RPBE//r2SCAN+rVV10 run on hydroxylated α-Al₂O₃(0001) surface (15.3 bridging OH nm⁻²), reaction CoCp(CO)2 → Co(C5H5)(CO)* + CO (neutral ligand's displacement), slab model with a 1.37 nm² lateral cell (remark: not checked against measurements; a spin crossing wasn't calculated) finished: energetic span δE, max(E_j − E_i) with state j after state i, desorption included = 2.36 eV
ωB97M-V//r2SCAN+rVV10 run on bixbyite-structure In₂O₃(111) fluorinated to 3.4 F per nm², ligand transfer F* + Al(CH3)3 → CH3* + AlF(CH3)2, which hands CH3 to a top In atom (originally bonded to 3 O and 3 F; already with 2 CH3 in place of as many F; already 2.7 Å from its original site), periodic surface cell, 1.78 nm² in area (remark: r2SCAN+rVV10 missed its lab check on barriers; a higher saddle may lie on the way; other bonds change too; the reagent may bind far more strongly at the surface's O) finished: highest overall barrier between any state and a later state, with the desorption step counted = 2.79 eV
r2SCAN+rVV10 on rescaled rev-vdW-DF2 geometries run on outward O diffusion at Cu(111), weakest-bound O_ads of 3 per cell (5.9 atoms nm⁻²), starting 2.15–4.3 Å below the surface and ending in the first 2.15 Å below it, both at minimum-energy sites, coadsorbates staying on the surface (remark: not checked against measurements; metastable, as a structure with another adatom moved lies lower; a lower minimum on the inner side makes the barrier from there higher; the saddle leads to a state with another adatom moved) finished: effective barrier for the overall process, ZPE not included = 0.59 eV
rev-vdW-DF2//r2SCAN+rVV10 run on Ge(111) terminated with one H per outermost Ge atom, etch step (*Ge)GeF3 + H(g) → *Ge• + GeHF3(g) (H• breaking the last Ge-Ge back bond), periodic surface cell, 1.25 nm² in area (remark: r2SCAN+rVV10 missed its lab check on barriers; no saddle was found; semilocal DFT tends to lower or remove radicals' barriers) finished: highest overall barrier between any state and a later state, with the desorption step counted = 0.23 eV
HSE06-D3(BJ)//r2SCAN+rVV10 run on hydroxylated m-ZrO₂(1̄11) (2.3 terminal OH, 2.3 bridging OH and 2.3 H₂O per nm²), reaction O-H* + Hf(NEtMe)4 → O-Hf(NEtMe)3* + HNEtMe (first ligand exchange), slab model with a 1.33 nm² lateral cell (remark: r2SCAN+rVV10 missed its lab check on barriers; a higher saddle may lie on the way; the path ends above the lowest product, and the step's own rise may be far lower; the saddle covers only a later part of the step) finished: energetic span δE, max(E_j − E_i) with state j after state i, desorption included = 0.45 eV
HSE06-D3(BJ)//r2SCAN+rVV10 run on AlN(0001) surface with three quarters of its outermost Al atoms capped by OH and the remainder by H₂O, etch step *Al + *OH + HCl(g) + H2O(g) → *Al-Cl + H2O(g) + H2O(g) (HCl turning OH into H2O, with H2O as the proton's relay), simulation box with 1.00 nm² in-plane area (remark: not checked against measurements; a better way to the gas may need less; a higher saddle may lie on the way; a lower path may exist; other bonds change too; the polar slab has an unscreened field; the saddle covers only a later part of the step; the surface is metastable, as it has a lower form) finished: maximum energy increase from any state to any later state along the reaction path, counting desorption = 3.27 eV
ωB97M-V//r2SCAN+rVV10 run on GaAs(110), outermost Ga atoms each bonded to one OH, outermost As atoms each bonded to one H, reaction O-H* + Ti(NMe2)4 → O-Ti(NMe2)3* + HNMe2 (first ligand exchange), slab model with a 1.35 nm² lateral cell (remark: r2SCAN+rVV10 missed its lab check on barriers; the path ends above the lowest product, and the step's own rise may be far lower) finished: energetic span δE, max(E_j − E_i) with state j after state i, desorption included = 0.37 eV
ωB97M-V//r2SCAN+rVV10 run on α-phase AlF₃(112̄0), ligand transfer F* + SiCl4 → Cl* + SiFCl3, which hands Cl to a top Al atom (originally bonded to 5 F), periodic surface cell, 1.39 nm² in area (remark: r2SCAN+rVV10 missed its lab check on barriers; a more strongly bound state lies off this path) finished: highest overall barrier between any state and a later state, with the desorption step counted = 0.57 eV
RPBE on rescaled rev-vdW-DF2 geometries run on outward diffusion of B at the Ru(10-10) surface, 1.4 B atoms/nm², from its most stable site up to 2.15 Å deep to that on the surface (remark: not checked against measurements; a host atom moved far off its site) finished: effective barrier for the overall process, ZPE not included = 0.80 eV
rev-vdW-DF2//r2SCAN+rVV10 run on β-Si3N4(0001) with 6.0 NH2 and 6.0 NH per nm², reaction N-H* + Hf(OMe)4 → N-Hf(OMe)3* + MeOH (first ligand exchange), 1.50 nm² cell (remark: r2SCAN+rVV10 missed its lab check on barriers; the path ends above the lowest product, and the step's own rise may be far lower) finished: energetic span δE, max(E_j − E_i) with state j after state i, desorption included = 1.20 eV
rev-vdW-DF2 run on inward diffusion of N at the Si-terminated hexagonal MoSi2(10-11) surface, the most weakly bound atom of an adsorbed layer of 9.8 N atoms/nm² (7 per cell), with the others left on the surface, from its most stable site up to 2.15 Å deep to that 2.15 to 4.3 Å deep (remark: not checked against measurements; the layer reconstructs the surface, and other reconstructions may be lower; a whole plane shifted sideways, so it may depend on the slab's size) finished: effective barrier for the overall process, ZPE not included = 2.51 eV, zero-point energy correction to the barrier = -0.03 eV, attempt frequency at 300 °C = 8.1e+12 s⁻¹
ωB97M-V//r2SCAN+rVV10 run on CuCl(110), ligand transfer Cl* + HI → I* + HCl, which hands I to a top Cu atom (originally bonded to 3 Cl), 1.60 nm² cell (remark: r2SCAN+rVV10 missed its lab check on barriers; a lower path may exist; includes a rearrangement after desorption; the whole slab distorted, so it may not be the real surface) finished: highest overall barrier between any state and a later state, with the desorption step counted = 0.45 eV
rev-vdW-DF2 run on inward hopping of F atoms at the CoSi₂(110) surface with Co/Si termination, 8 F adatoms per cell (9.9 per nm²), the least tightly bound one going from its lowest-energy adsorbed state to its lowest-energy absorbed state up to 2.15 Å deep, the rest staying on the surface (remark: not checked against measurements; the shallow and deep sites lie at nearly one depth; the layer reconstructs the surface, and other reconstructions may be lower; metastable, as a structure with a displaced host atom lies lower; the saddle leads to a state with another adatom moved) finished: effective barrier for the overall process, ZPE not included = 3.24 eV, zero-point energy correction to the barrier = 0 eV, attempt frequency at 300 °C = 1.1e+12 s⁻¹
r2SCAN+rVV10 on rescaled rev-vdW-DF2 geometries run on outward migration of atomic oxygen at the silicon-terminated (021) surface of ZrSi₂, c < a < b axes, O loading 4.9 atoms/nm² (3 per cell), one atom—the most weakly bound—moving from its preferred site 2.58–5.16 Å deep to its preferred site ≤ 2.58 Å deep, rest of the layer on the surface (remark: not checked against measurements) finished: effective barrier for the overall process, ZPE not included = 0.59 eV
rev-vdW-DF2 run on outward diffusion of B at the TiN(100) surface, initial state: most stable subsurface site down to 2.15 Å, final state: most stable surface site, 1.4 B atoms nm⁻² (remark: not checked against measurements; magnetic, but relaxed without spin; the highest saddle may be that of a move along the surface; the saddle leads to a state with a displaced host atom) finished: effective barrier for the overall process, ZPE not included = 0.51 eV, zero-point energy correction to the barrier = -0.04 eV, attempt frequency at 300 °C = 9.6e+12 s⁻¹
r2SCAN+rVV10 run on OH-terminated amorphous InGaZnO₄ (6.9 OH/nm²), reaction O-H* + O-Zr(NEtMe)3* → (O)2Zr(NEtMe)2* + HNEtMe (later ligand exchange; following O-H* + Zr(NEtMe)4 → O-Zr(NEtMe)3* + HNEtMe; the grafted Zr is bonded to one O and one OH of the surface), slab model with a 1.16 nm² lateral cell (remark: this method missed its lab check on barriers; a higher saddle may lie on the way; may be largely strain; one patch of a glass that a learned potential made; other bonds change too; the forward barrier counts from a state in which a bond has already changed; the saddle covers only a later part of the step; the saddle may be that of another motion) finished: energetic span δE, max(E_j − E_i) with state j after state i, desorption included = 0.98 eV